compound, space group, system, functional, remark, result
ZrV2N, Cmmm, -, DFT-PBEsol, -, density of states within about 0.2 eV of the Fermi level 1.062 states/eV per atom; mean Fermi velocity 2.111 10⁵ m/s
Pb2MnMoO6, I4/m, -, DFT-PBEsol, -, density of states within about 0.2 eV of the Fermi level 0.266 states/eV per atom
CuAuSn8, C222, "+1.6% biaxial strain in the (010) plane, other dimensions held", DFT-r2SCAN, doubtful, density of states within about 0.2 eV of the Fermi level 0.445 states/eV per atom
HfVMo2N2, Amm2, -, DFT-r2SCAN, -, density of states within about 0.2 eV of the Fermi level 0.648 states/eV per atom
MgLuAg2, P4/mmm, -, r2SCAN+SOC, -, density of states within about 0.2 eV of the Fermi level 0.476 states/eV per atom; mean Fermi velocity 7.193 10⁵ m/s
Mn2Fe2Ni3, R3m, -, DFT-r2SCAN, -, density of states within about 0.2 eV of the Fermi level 0.741 states/eV per atom; spin polarisation near the Fermi level -31.92 %; largest spin moment on one atom 2.995 μB
SiC (silicon carbide), P2_1/m, at 2.5 GPa, DFT-r2SCAN, -, density of states within about 0.2 eV of the Fermi level 0.135 states/eV per atom
UNi5Si3, P4/mmm, -, DFT-r2SCAN, -, density of states within about 0.2 eV of the Fermi level 0.780 states/eV per atom; spin polarisation near the Fermi level 12.96 %; largest spin moment on one atom 2.289 μB
TiCu2Ga5, I4/mmm, -, DFT-r2SCAN, -, density of states within about 0.2 eV of the Fermi level 0.264 states/eV per atom
WMoP2As2, Cm, +2.25% biaxial strain in the (010) plane, DFT-r2SCAN, -, "density of states within about 0.2 eV of the Fermi level 0.157 states/eV per atom; energy relative to the unstrained cell 17.16 meV/atom; mean in-plane stress, positive in tension 7.525 GPa"
Nb3FeCu, Fmmm, on the lattice of Zr3FeCu, DFT (LDA), -, density of states within about 0.2 eV of the Fermi level 1.311 states/eV per atom
Hf2ZrVN4, Pmmm, -, HISS, -, density of states within about 0.2 eV of the Fermi level 0.204 states/eV per atom; spin polarisation near the Fermi level 5.40 %; largest spin moment on one atom 2.244 μB
Fe4Pt3Co, C2/m, -, DFT-HSE06, -, density of states within about 0.2 eV of the Fermi level 0.333 states/eV per atom; spin polarisation near the Fermi level -47.41 %; largest spin moment on one atom 3.474 μB
WPtS3Te, P3m1, -, r2SCAN+rVV10, -, density of states within about 0.2 eV of the Fermi level 0.395 states/eV per atom
Ba2Ag4CuGe3, P-4m2, +0.5% biaxial strain in the (001) plane, DFT-r2SCAN, doubtful, density of states within about 0.2 eV of the Fermi level 0.400 states/eV per atom
SrEuAg2Cu2Ge4, C222, -, DFT-r2SCAN, -, density of states within about 0.2 eV of the Fermi level 0.529 states/eV per atom; spin polarisation near the Fermi level 45.02 %; largest spin moment on one atom 6.807 μB
Os4Au5, I4/mmm, -, DFT-r2SCAN, -, density of states within about 0.2 eV of the Fermi level 0.781 states/eV per atom; shear modulus (Hill average) 71.66 GPa; Young's modulus (Hill average) 194.2 GPa; elastic constant C11 270.0 GPa; elastic constant C12 178.0 GPa; elastic constant C13 192.2 GPa
Rh6ZnPt, Cmmm, -, DFT-r2SCAN, -, density of states within about 0.2 eV of the Fermi level 1.024 states/eV per atom
Ti2Pd3, Cmcm, -, DFT-HSE06, -, density of states within about 0.2 eV of the Fermi level 0.481 states/eV per atom
AgAu2Sn4, R-3m, -, DFT (LDA), doubtful, density of states within about 0.2 eV of the Fermi level 0.418 states/eV per atom
Co3CuNi4, P4/mmm, -, OFR2, -, density of states within about 0.2 eV of the Fermi level 0.828 states/eV per atom; spin polarisation near the Fermi level -61.75 %; largest spin moment on one atom 1.782 μB
U3RuRh2Sn3, P-6, "+1.5% biaxial strain in the (0001) plane, other dimensions held", DFT-PBEsol, -, "density of states within about 0.2 eV of the Fermi level 1.939 states/eV per atom; spin polarisation near the Fermi level 86.41 %; largest spin moment on one atom 1.873 μB; energy relative to the unstrained cell 8.352 meV/atom; mean in-plane stress, positive in tension 4.332 GPa"
V6NiSn, Pm-3, -, DFT-PBEsol, -, density of states within about 0.2 eV of the Fermi level 1.715 states/eV per atom
Sb3Se4, R-3m, "-3.6% uniaxial strain along [11-20], other dimensions held", vdW-DF, -, "density of states within about 0.2 eV of the Fermi level 0.469 states/eV per atom; energy relative to the unstrained cell 5.261 meV/atom; uniaxial stress, positive in tension -1.677 GPa"
CaLaN, P4/nmm, on the lattice of BaLaN, DFT-r2SCAN, -, density of states within about 0.2 eV of the Fermi level 0.515 states/eV per atom
VS2, P42/mnm, -, DFT (LDA), -, density of states within about 0.2 eV of the Fermi level 0.774 states/eV per atom
YNi2Zn, Pmma, +3.6% shear strain between [100] and [001], OFR2, -, density of states within about 0.2 eV of the Fermi level 0.701 states/eV per atom
Y2CuZn4Ga3, P-4m2, +2% biaxial strain in the (100) plane, DFT-r2SCAN, -, "density of states within about 0.2 eV of the Fermi level 0.341 states/eV per atom; energy relative to the unstrained cell 7.649 meV/atom; mean in-plane stress, positive in tension 3.160 GPa"
ScAuPd, P4/mmm, -, optB88-vdW, -, density of states within about 0.2 eV of the Fermi level 0.573 states/eV per atom
Ge2Si, I4/mmm, started as I4/mmm, DFT-PBEsol, -, density of states within about 0.2 eV of the Fermi level 0.423 states/eV per atom; mean Fermi velocity 11.77 10⁵ m/s
D03 Fe3Ga, Fm-3m, -, DFT-PBEsol, -, density of states within about 0.2 eV of the Fermi level 0.822 states/eV per atom; mean Fermi velocity 2.542 10⁵ m/s; spin polarisation near the Fermi level -41.55 %; shear modulus (Hill average) 71.40 GPa; Young's modulus (Hill average) 191.7 GPa; elastic constant C11 230.8 GPa
Ca2TiRh3, R-3m, +3.6% biaxial strain in the (11-20) plane, DFT-r2SCAN, -, "density of states within about 0.2 eV of the Fermi level 0.844 states/eV per atom; energy relative to the unstrained cell 26.81 meV/atom; mean in-plane stress, positive in tension 6.390 GPa"